Simulation summary

Calculations on an In atom (bonded to 5 O; to 6 O without the defect; 2.41 Å from the defect) at an O vacancy (charge +2; the missing O was bonded to 2 In and 1 Ga; nearest metals Ga at 2.4 Å, In at 2.4 Å, In at 2.4 Å, Zn at 3.0 Å and In at 3.6 Å) in amorphous oxide with a metal composition of In:Ga:Zn = 1:2:1 with r²SCAN (remark: not checked against measurements; a learned potential made the glass; without the cell's charged background, about 0.2 eV higher per unit of positive charge; with the core hole its sign may differ) yield an initial-state In 1s binding-energy shift (relative to its element's mean in the defect-free film) of 0.40 eV and an initial-state In 1s binding-energy shift (relative to the same atom without the defect) of 0.52 eV. Calculations on an In atom (bonded to 5 O; 3.07 Å from the defect) at interstitial H (charge +1; as a hydroxyl; nearest metals Ga at 2.4 Å, Ga at 2.4 Å, Ga at 2.7 Å, In at 3.1 Å and Ga at 3.1 Å) in amorphous oxide with a metal composition of In:Ga:Zn = 1:4:1 with r²SCAN (remark: not checked against measurements; a learned potential made the glass; without the cell's charged background, about 0.2 eV higher per unit of positive charge; with the core hole its sign may differ) yield an initial-state In 1s binding-energy shift (relative to its element's mean in the defect-free film) of 0.22 eV and an initial-state In 1s binding-energy shift (relative to the same atom without the defect) of 0.23 eV. Calculations on an In atom (neighbours O at 2.05, 2.06, 2.07 and 2.11 Å; nearest metal In at 3.32 Å; 2.23 Å from the defect) at an O vacancy (charge +2; the missing O was bonded to 3 In; nearest metals In at 2.1 Å, In at 2.2 Å, In at 2.5 Å, In at 3.4 Å and In at 3.8 Å) in amorphous In2O3 with r²SCAN (remark: not checked against measurements; a learned potential made the glass; without the cell's charged background, about 0.2 eV higher per unit of positive charge; with the core hole its sign may differ) yield an initial-state In 1s binding-energy shift (relative to its element's mean in the defect-free film) of 0.68 eV and an initial-state In 1s binding-energy shift (relative to the same atom without the defect) of 0.84 eV. Calculations on an In atom (bonded to 5 O; 2.97 Å from the defect) at an O vacancy with one H 2.5 Å away (charge -1; as H on metal; the missing O was bonded to 4 In; the metals nearest to the vacant site are In at 1.9 Å, In at 2.0 Å, In at 2.5 Å, In at 2.7 Å and Ga at 3.6 Å) in low-density amorphous structure of InGaZnO₄ at 5.53 grams per cubic centimetre with r²SCAN (remark: not checked against measurements; a learned potential made the glass; metals trap two of the electrons, and in HSE06 such forms are almost never as stable as charge +1; includes a lasting rearrangement of the glass; without the cell's charged background, about 0.2 eV higher per unit of positive charge; with the core hole its sign may differ) yield an initial-state In 1s binding-energy shift (relative to its element's mean in the defect-free film) of -0.40 eV and an initial-state In 1s binding-energy shift (relative to the same atom without the defect) of -0.32 eV. Calculations on an In atom (bonded to 6 O; 3.63 Å from the defect) at an O vacancy (charge 0; the missing O was bonded to 4 In; nearest metals In at 1.6 Å, In at 1.9 Å, In at 2.0 Å, In at 2.7 Å and In at 3.6 Å) in amorphous oxide with a metal composition of In:Ga:Zn = 4:1:1 with r²SCAN (remark: not checked against measurements; a learned potential made the glass; with the core hole its sign may differ) yield an initial-state In 1s binding-energy shift (relative to its element's mean in the defect-free film) of 0.46 eV and an initial-state In 1s binding-energy shift (relative to the same atom without the defect) of 0.10 eV. Calculations on an In atom (bonded to 5 O and 1 H; to 5 O without the defect; 2.10 Å from the defect) at interstitial H (charge -1; as H on metal; nearest metals Ga at 1.8 Å, In at 2.0 Å, In at 2.1 Å, Ga at 3.0 Å and Ga at 3.6 Å) in amorphous ternary oxide containing indium and gallium in a mole ratio of 1 to 2 with r²SCAN (remark: not checked against measurements; a learned potential made the glass; usually not the lowest form at this charge; without the cell's charged background, about 0.2 eV higher per unit of positive charge; with the core hole its sign may differ) yield an initial-state In 1s binding-energy shift (relative to its element's mean in the defect-free film) of 0.35 eV and an initial-state In 1s binding-energy shift (relative to the same atom without the defect) of 0.36 eV. Calculations on an In atom (bonded to 6 O; 3.96 Å from the defect) at interstitial H (charge -1; as a hydroxyl; nearest metals Ga at 2.4 Å, Ga at 2.5 Å, In at 2.6 Å, In at 2.7 Å and Zn at 3.2 Å) in amorphous oxide with a metal composition of In:Ga:Zn = 3:1:2 with r²SCAN (remark: not checked against measurements; a learned potential made the glass; it may ionize in a larger cell; metals trap two of the electrons, and in HSE06 such forms are almost never as stable as charge +1; without the cell's charged background, about 0.2 eV higher per unit of positive charge; with the core hole its sign may differ) yield an initial-state In 1s binding-energy shift (relative to its element's mean in the defect-free film) of 0.12 eV and an initial-state In 1s binding-energy shift (relative to the same atom without the defect) of 0.00 eV. Calculations on an In atom (bonded to 6 O; 3.89 Å from the defect) at interstitial H (charge -1; as a hydroxyl; nearest metals Ga at 2.7 Å, Zn at 2.7 Å, In at 2.8 Å, In at 3.0 Å and In at 3.2 Å) in amorphous In-Ga-Zn oxide (In:Ga:Zn = 10:1:1) with r²SCAN (remark: not checked against measurements; a learned potential made the glass; it may ionize in a larger cell; metals trap two of the electrons, and in HSE06 such forms are almost never as stable as charge +1; includes a lasting rearrangement of the glass; without the cell's charged background, about 0.2 eV higher per unit of positive charge; with the core hole its sign may differ) yield an initial-state In 1s binding-energy shift (relative to its element's mean in the defect-free film) of -0.34 eV and an initial-state In 1s binding-energy shift (relative to the same atom without the defect) of -0.14 eV. With r²SCAN, we obtain for an In atom (bonded to 6 O; 2.64 Å from the defect) at interstitial H (charge +1; as a hydroxyl; nearest metals Ga at 2.5 Å, In at 2.6 Å, Ga at 2.7 Å, In at 2.9 Å and Ga at 2.9 Å) in amorphous oxide with a metal composition of In:Ga:Zn = 2:3:1 (remark: not checked against measurements; a learned potential made the glass; without the cell's charged background, about 0.2 eV higher per unit of positive charge; with the core hole its sign may differ) an initial-state In 1s binding-energy shift (relative to its element's mean in the defect-free film) of 0.36 eV and an initial-state In 1s binding-energy shift (relative to the same atom without the defect) of -0.11 eV. Calculations on an In atom (bonded to 6 O; 3.44 Å from the defect) at two interstitial H from a split H2 (charge 0; as one H on metal and a hydroxyl; the metals nearest to either H are Zn at 1.6 Å, Zn at 2.4 Å, Zn at 2.4 Å, Zn at 2.5 Å and In at 2.6 Å) in amorphous ternary oxide containing indium and zinc in a mole ratio of 1 to 2 with r²SCAN (remark: not checked against measurements; a learned potential made the glass; with the core hole its sign may differ) yield an initial-state In 1s binding-energy shift (relative to its element's mean in the defect-free film) of 0.33 eV and an initial-state In 1s binding-energy shift (relative to the same atom without the defect) of 0.07 eV. Calculations on an In atom (bonded to 5 O; 2.84 Å from the defect) at an O vacancy (charge +2; the missing O was bonded to 3 In; nearest metals In at 2.4 Å, In at 2.6 Å, In at 2.8 Å, In at 2.8 Å and Ga at 2.9 Å) in amorphous ternary oxide containing indium and gallium in a mole ratio of 3 to 1 with r²SCAN (remark: not checked against measurements; a learned potential made the glass; without the cell's charged background, about 0.2 eV higher per unit of positive charge; with the core hole its sign may differ) yield an initial-state In 1s binding-energy shift (relative to its element's mean in the defect-free film) of 0.53 eV and an initial-state In 1s binding-energy shift (relative to the same atom without the defect) of 0.15 eV. With r²SCAN, we obtain for an In atom (bonded to 5 O; to 6 O without the defect; 2.77 Å from the defect) at interstitial H (charge +1; as a hydroxyl; nearest metals In at 2.3 Å, In at 2.5 Å, In at 2.8 Å, In at 2.8 Å and In at 2.8 Å) in amorphous ternary oxide containing indium and gallium in a mole ratio of 2 to 1 (remark: not checked against measurements; a learned potential made the glass; without the cell's charged background, about 0.2 eV higher per unit of positive charge; with the core hole its sign may differ) an initial-state In 1s binding-energy shift (relative to its element's mean in the defect-free film) of 0.49 eV and an initial-state In 1s binding-energy shift (relative to the same atom without the defect) of -0.13 eV. Calculations on an In atom (bonded to 5 O; to 4 O without the defect; 2.66 Å from the defect) at interstitial H (charge +1; as a hydroxyl; nearest metals Zn at 2.4 Å, In at 2.7 Å, In at 2.7 Å, In at 2.8 Å and Zn at 2.9 Å) in amorphous oxide with a metal composition of In:Ga:Zn = 2:1:2 with r²SCAN (remark: not checked against measurements; a learned potential made the glass; without the cell's charged background, about 0.2 eV higher per unit of positive charge; with the core hole its sign may differ) yield an initial-state In 1s binding-energy shift (relative to its element's mean in the defect-free film) of -0.16 eV and an initial-state In 1s binding-energy shift (relative to the same atom without the defect) of -0.17 eV. With r²SCAN, we obtain for an In atom (bonded to 6 O; 3.70 Å from the defect) at an O vacancy (charge 0; the missing O was bonded to 1 In, 1 Ga and 1 Zn; nearest metals In at 1.8 Å, Ga at 2.5 Å, Zn at 2.6 Å, Zn at 2.7 Å and In at 3.3 Å) in amorphous oxide with a metal composition of In:Ga:Zn = 3:2:1 (remark: not checked against measurements; a learned potential made the glass; it may ionize in a larger cell; with the core hole its sign may differ) an initial-state In 1s binding-energy shift (relative to its element's mean in the defect-free film) of -0.32 eV and an initial-state In 1s binding-energy shift (relative to the same atom without the defect) of 0.07 eV. Calculations on an In atom (bonded to 6 O; 3.77 Å from the defect) at an O vacancy (charge 0; the missing O was bonded to 1 In and 3 Zn; nearest metals In at 1.8 Å, Zn at 1.9 Å, Zn at 2.1 Å, Zn at 2.7 Å and Zn at 3.7 Å) in amorphous In-Ga-Zn oxide (In:Ga:Zn = 5:1:6) with r²SCAN (remark: not checked against measurements; a learned potential made the glass; with the core hole its sign may differ) yield an initial-state In 1s binding-energy shift (relative to its element's mean in the defect-free film) of -0.05 eV and an initial-state In 1s binding-energy shift (relative to the same atom without the defect) of -0.21 eV. With r²SCAN, we obtain for an In atom (bonded to 6 O; 2.57 Å from the defect) at interstitial H (charge +1; as a hydroxyl; nearest metals In at 2.6 Å, In at 2.6 Å, In at 2.6 Å, In at 2.8 Å and In at 3.4 Å) in amorphous ternary oxide containing indium and zinc in a mole ratio of 5 to 1 (remark: not checked against measurements; a learned potential made the glass; without the cell's charged background, about 0.2 eV higher per unit of positive charge; with the core hole its sign may differ) an initial-state In 1s binding-energy shift (relative to its element's mean in the defect-free film) of -0.24 eV and an initial-state In 1s binding-energy shift (relative to the same atom without the defect) of 0.01 eV. With r²SCAN, we obtain for an In atom (bonded to 5 O; 3.49 Å from the defect) at interstitial H (charge -1; as a hydroxyl; nearest metals Zn at 2.5 Å, Zn at 2.6 Å, Zn at 2.6 Å, In at 2.7 Å and In at 2.8 Å) in amorphous ternary oxide containing indium and zinc in a mole ratio of 2 to 1 (remark: not checked against measurements; a learned potential made the glass; it may ionize in a larger cell; metals trap two of the electrons, and in HSE06 such forms are almost never as stable as charge +1; without the cell's charged background, about 0.2 eV higher per unit of positive charge; with the core hole its sign may differ) an initial-state In 1s binding-energy shift (relative to its element's mean in the defect-free film) of 0.03 eV and an initial-state In 1s binding-energy shift (relative to the same atom without the defect) of -0.11 eV. With r²SCAN, we obtain for an In atom (bonded to 5 O; 3.27 Å from the defect) at interstitial H (charge -1; as H on metal; nearest metals Ga at 1.7 Å, Ga at 2.0 Å, In at 3.1 Å, In at 3.1 Å and In at 3.3 Å) in amorphous ternary oxide containing indium and gallium in a mole ratio of 1 to 1 (remark: not checked against measurements; a learned potential made the glass; usually not the lowest form at this charge; without the cell's charged background, about 0.2 eV higher per unit of positive charge; with the core hole its sign may differ) an initial-state In 1s binding-energy shift (relative to its element's mean in the defect-free film) of 0.23 eV and an initial-state In 1s binding-energy shift (relative to the same atom without the defect) of -0.04 eV. With r²SCAN, we obtain for an In atom (bonded to 5 O; 3.64 Å from the defect) at an O vacancy holding two H (charge +2; as one H on metal and a hydroxyl; the missing O was bonded to 3 In and 1 Zn; nearest metals Zn at 1.7 Å, In at 2.0 Å, In at 2.6 Å, In at 3.0 Å and In at 3.6 Å) in amorphous ternary oxide containing indium and zinc in a mole ratio of 1 to 3 (remark: not checked against measurements; a learned potential made the glass; without the cell's charged background, about 0.2 eV higher per unit of positive charge; with the core hole its sign may differ) an initial-state In 1s binding-energy shift (relative to its element's mean in the defect-free film) of -0.02 eV and an initial-state In 1s binding-energy shift (relative to the same atom without the defect) of 0.11 eV. With r²SCAN, we obtain for an In atom (bonded to 6 O; 3.70 Å from the defect) at an O vacancy (charge +2; the missing O was bonded to 3 Ga; nearest metals Ga at 1.9 Å, Ga at 1.9 Å, Ga at 2.0 Å, Ga at 3.5 Å and Ga at 3.6 Å) in amorphous ternary oxide containing indium and gallium in a mole ratio of 1 to 5 (remark: not checked against measurements; a learned potential made the glass; without the cell's charged background, about 0.2 eV higher per unit of positive charge; with the core hole its sign may differ) an initial-state In 1s binding-energy shift (relative to its element's mean in the defect-free film) of -0.10 eV and an initial-state In 1s binding-energy shift (relative to the same atom without the defect) of 0.30 eV.